Calculations on Hf-site Sc in cubic Co₄VHf (F4̄3m) (1/4 substitution) with OFR2 yield a density of states within about 0.4 eV of the Fermi level of 1.347 states/eV per atom, a spin polarisation near the Fermi level of 3.17 % and a largest spin moment on one atom of 1.295 μB.
With r²SCAN+rVV10, we obtain for Sb-site Nb (site 3 of 3) in delta-Sb₂Te (1/24 substitution) a substitution energy of 2.14 eV.
Calculations on tetragonal Ti₂Sr₃O₆ (I4/mmm) with HSE06 yield a calculated band gap of 0.00 eV.
Calculations on the (100) surface of La4CoBi2 (I4/mmm) (12.4 Å film) with r²SCAN yield a density of states within about 0.2 eV of the Fermi level of 0.732 states/eV per atom.
Calculations on Ti-site Mg (6-fold site) in α-titanium aluminum carbide 312 (1/24 substitution) with LDA yield a density of states within about 0.4 eV of the Fermi level of 0.323 states/eV per atom.
With GGA-PBEsol, we obtain for monoclinic ZrLa₂CaO₆ (P2₁/c) a formation energy of -3.44 eV per atom.
With r²SCAN, we obtain for the (001) tetragonal In₂Ba₄O surface (I4₁/amd) (22.8 Å thick film) a density of states within about 0.2 eV of the Fermi level of 0.815 states/eV per atom.
With HSE06, we obtain for the (001) tetragonal TiScP surface (P4/nmm) (14.1 Å thick film) a density of states within about 0.2 eV of the Fermi level of 0.573 states/eV per atom.